With HISS, we obtain for vacant O site near the boundary between non-crystalline ZrO2 and non-crystalline Al2O3 (mixed Al/Zr coordination (2 Al, 1 Zr), 0.0 Å inside a-Al2O3 from interface 1, EF at the top of the a-ZrO2 valence band, μ set by molecular O2) (remark: one site in one model; not checked against measurements) a defect formation energy E_f for q = 0 of 6.65 eV.